First-principles data

r2SCAN+U shifted to the HSE06 gap gives KNiVO4·H2O (space group Pmn2_1) a long-wavelength limit of the optical refractive index n∞ of 1.87, an ε_inf of 3.49, a refractive index at 589 nm of 1.91, an optical birefringence (λ → ∞) of 0.059, an optical birefringence at 589 nm of 0.064 and a reciprocal dispersive power of 28. r2SCAN shifted to the HSE06 gap gives Li3Mg2USe6 (space group C2/m) a long-wavelength limit of the optical refractive index n∞ of 2.56, an ε_inf of 6.58, a refractive index at 589 nm of 2.91, an optical birefringence (λ → ∞) of 0.082, an optical birefringence at 589 nm of 0.150 and a photon energy hν at the 1 per micron onset of direct absorption of 2.32 eV.